Simulation summary

formula, space group, case, method, remark, result
CaMg2Cu2, #12, -, r2SCAN, -, lattice parameter a 10.40 angstrom; cell parameter along the b axis 4.060 angstrom; c lattice constant 5.212 angstrom
La2ZnO2, #139, "C(O) defect, 1 in 10", r2SCAN+D3(BJ)-ATM, -, electronic density of states near the Fermi level (within about 0.4 eV) 0.323 states/eV per atom
MgCd2Te3, P3m1, "neutral Mg vacancy (site 1 of 2), 36-atom cell", HSE06, -, calculated largest Eg near the Fermi energy 1.622 eV; calculated energy of the lowest unoccupied state relative to the highest occupied state 0.000 eV
Y2Cu2Ga, Immm, "(100) surface, 8.2 Å film", LDA, -, work function 3.39 eV
In6Se3S5, Cm, -, r2SCAN, -, atomic volume 25.3 A^3/atom
Sn3Ge4Si5, #1, "V(Ge) (q = 0) defect (site 4 of 4), 24-atom cell, from the pure elements", PET-OMAD-S (machine-learned potential), -, formation energy 1.65 eV
Mg2ZnN2, I4/mmm, -, HSE03, -, calculated band gap 1.16 eV
Cu4ZnCdSi2S4Se4, #1, -, mBJ, -, hole effective mass mh* harmonically averaged over directions 0.740 m_0
Y3MnAl3SiGe, P-6, -, TM, -, calculated band gap 0.00 eV
NbSn5, #51, "vanadium at the Nb position, 1 in 4", r2SCAN+SOC, doubtful: it includes the strain energy of another functional's geometry, energy of substitution 0.55 eV
Zn4In4Ga3Ge, #1, -, HSE06, -, electronic density of states near the Fermi level (within about 0.4 eV) 0.310 states/eV per atom
zinc orthotitanate (Zn2TiO4), #74, "Ga(Zn) defect (4-fold site), 1 in 8", HSE06, doubtful, cell spin magnetic moment 0.999 Bohr magnetons
(100)-oriented Ag8In surface, #139, 17.3 Å film, r2SCAN, doubtful, electronic density of states near the Fermi level (within about 0.2 eV) 0.251 states/eV per atom
Mg2Ir5GaB2, P4/mbm, "Au substituting for Ir (4-fold site), 1 in 20", PBEsol, doubtful, electronic density of states near the Fermi level (within about 0.4 eV) 0.266 states/eV per atom
La2Pt3Zn2, #11, "Ga(Zn) defect, 1 in 8", r2SCAN, -, electronic density of states near the Fermi level (within about 0.4 eV) 0.507 states/eV per atom
Ag2HgGeS2Te2, #42, "V(Ge) (q = 0) defect, 32-atom cell", r2SCAN, -, electronic density of states near the Fermi level (within about 0.4 eV) 0.388 states/eV per atom
Mo2AlC, #160, -, r2SCAN, -, electronic density of states near the Fermi level (within about 0.4 eV) 0.557 states/eV per atom
Fr6Ga8Sn, Cm, far pair, PBEsol, -, energy of the pair relative to the two isolated defects -0.034 eV
(101)-oriented V5Pt4Ni surface, #123, 10.5 Å film, HSE06, -, calculated band gap 0.00 eV
Sc3RuCo2Sn3, #189, -, PBEsol, -, minimum optical phonon frequency ω_min at the Γ point (imaginary modes negative) 78.92 cm⁻¹
Th5Pb4, #193, "Sn(Pb) defect (8-fold site), 1 in 16", r2SCAN+SOC, doubtful: it includes the strain energy of another functional's geometry, energy of substitution -0.31 eV
(100)-oriented MnFeAl2 surface, #119, 3.6 Å film, PBEsol+SOC, -, surface energy 2.06 J m-2
SiO2, Cmc21, "neutral Ar interstitial, 24-atom cell, O-rich", HSE06, -, formation energy 0.34 eV
ThPtAl, #157, "V(Pt) (q = 0) defect (6-fold site), 54-atom cell, from the pure elements", HSE06, doubtful: it includes the strain energy of another functional's geometry, formation energy 4.89 eV
Ga4Al4NP7, #8, -, r2SCAN, -, lattice parameter a 24.76 angstrom; cell parameter along the b axis 3.793 angstrom; c lattice constant 6.531 angstrom
CuPN2, #122, "Pt(P) defect, 1 in 8", HSE06, -, calculated largest Eg near the Fermi energy 1.839 eV; calculated energy of the lowest unoccupied state relative to the highest occupied state 0.431 eV; cell spin magnetic moment 1 Bohr magnetons; largest local spin magnetic moment μ_spin 0.241 Bohr magnetons
Sc2NbSi2, #127, "W(Nb) defect, 1 in 6", r2SCAN+SOC, -, electronic density of states near the Fermi level (within about 0.4 eV) 0.722 states/eV per atom
(100)-oriented Ni3Fe surface, #129, 7.3 Å film, r2SCAN+rVV10, doubtful: it includes the strain energy of another functional's geometry, surface energy 2.85 J m-2
TaAt4, C2/m, "S substituting for At (site 3 of 3), 1 in 24", PET-MAD-S 1.6+D3(BJ) (machine-learned potential), -, energy of substitution -0.03 eV
(100)-oriented CoCrAs2 surface, #31, 6.9 Å film, rMS-RPBEl, -, work function 4.52 eV
strontium monofluorophosphate (SrPO3F), #14, "V(O) (q = 0) defect (site 2 of 3), 24-atom cell", TM, -, calculated largest Eg near the Fermi energy 4.732 eV; calculated energy of the lowest unoccupied state relative to the highest occupied state 4.732 eV
Cd4Se2STe, #8, -, PET-OMAD-S+D3(BJ) (machine-learned potential), -, bulk modulus B0 54 GPa